Calculated properties

orthorhombic Pt3Au (Cmmm) was studied in PBEsol, where its density of states within about 0.4 eV of the Fermi level equals 1.153 states/eV per atom.
Within HSE06, neutral antisite Al on the Cu sublattice in tetragonal IrCu2Al9 (P4/mmm) (48-atom cell) is found to have a density of states within about 0.4 eV of the Fermi level of 0.288 states/eV per atom.
Within r2SCAN+D3(BJ)-ATM, tetragonal Ta4Rh (I4/m) is found to have a volume of 17.0 Å³ per atom.
Within rev-vdW-DF2, a neutral vacancy on the Al sublattice (8-fold site) in tetragonal RhAl3 (P42/mnm) (32-atom cell, Rh-rich) (remark: doubtful: it includes the strain energy of another functional's geometry) is found to have a defect formation energy of 0.94 eV.
A Cu-for-Fe substitution (next to 1 Fe, 7 Ru and 6 V) in rhombohedral V2Ru3Fe3 (R3m) (1 in 12) was studied in PBEsol, where its lattice constant a equals 4.133 Å, its lattice constant c equals 20.27 Å, its mean distance from the doped site to its 14 nearest neighbours equals 2.712 Å and its change in volume per atom equals -0.225 %.
Y2Pd2Cu3 (C2/m) was studied in r2SCAN, where its energy of formation equals -0.52 eV per atom.
Within DD-RSH-CAM, a Se-for-O substitution (site 3 of 3) in alpha-MoO3 (Pnma) (2.08% Se) is found to have a calculated widest gap near the Fermi level of 2.780 eV and a calculated gap between filled and empty levels of 2.780 eV. As measured, undoped MoO3 (Pnma) has a band gap of 2.9 eV (direct).
Within HSE06, monoclinic Pd2Au16In9 (Cm) (middle pair) is found to have a density of states within about 0.4 eV of the Fermi level of 0.282 states/eV per atom.
Within r2SCAN, the (11-20) surface of Ba4SiGe (R-3m) (11.1 Å film) is found to have an electron affinity of 2.19 eV.
a tetragonal Ge(101) slab (P42/mnm) (9.7 Å film, hydrogen-capped) was studied in r2SCAN+D3(BJ), where its ionization potential equals 5.19 eV.
Within HSE06, a Zn-for-In substitution (site 2 of 3) in orthorhombic PtIn5 (Fmmm) (1 in 20) is found to have a density of states within about 0.4 eV of the Fermi level of 0.229 states/eV per atom.
an orthorhombic Li2SrAsH(100) slab (Cmcm) (4.2 Å film) was studied in r2SCAN+SOC (remark: doubtful: it includes the strain energy of another functional's geometry), where its surface energy equals 0.70 J/m².
A 2D form of trigonal SnBiSe (P3m1) (1 layer) was studied in LDA (remark: doubtful), where its work function equals 3.74 eV.
Within TASK, a tetragonal Nb2MoZn(110) slab (P4/mmm) (11.5 Å film) is found to have a work function of 4.33 eV.
An Al-for-Sn substitution in tetragonal SnGe2 (I41/amd) (1 in 10) was studied in N12, where its density of states within about 0.4 eV of the Fermi level equals 0.164 states/eV per atom.
Se substituting for P in InGa2AlP4 (I-4) (1 in 16) was studied in r2SCAN+D3(BJ), where its calculated widest gap near the Fermi level equals 1.712 eV and its calculated gap between filled and empty levels equals 0.000 eV.
Within HSE06, an As-for-Sn substitution in trigonal LaScNi2Sn2 (P-3m1) (25% As) is found to have a density of states within about 0.4 eV of the Fermi level of 0.379 states/eV per atom.
A Sn-for-Al substitution in monoclinic Na2Al2SSe3 (C2) (1 in 8) was studied in LDA (remark: doubtful: it includes the strain energy of another functional's geometry), where its substitution energy equals 2.31 eV.
Within PET-OMat-S (machine-learned potential), a neutral vacancy on the Ta sublattice in tetragonal Ti3Ta2NbRu6 (I4/mmm) (24-atom cell, from the pure elements) is found to have a defect formation energy of 1.79 eV.
a tetragonal InAl2NP2(100) slab (I-4m2) (7.5 Å film) was studied in r2SCAN+SOC, where its surface energy equals 0.75 J/m².
tetragonal ZrNi2Cu (I4/mmm) was studied in SOGGA, where its density of states within about 0.4 eV of the Fermi level equals 0.447 states/eV per atom.
The (100) surface of Cs2CdAsH (P21/m) (14.5 Å film) was studied in r2SCAN, where its calculated band gap equals 1.62 eV.
Within HISS, a tetragonal Na2LiPSe4(100) slab (I-4) (3.6 Å film) is found to have an electron affinity of 3.05 eV.
A thin (001)-oriented layer of YScSb2 (about 8 Å thick ({110} on the underlying cubic axes)) was studied in PBEsol, where its work function equals 3.98 eV.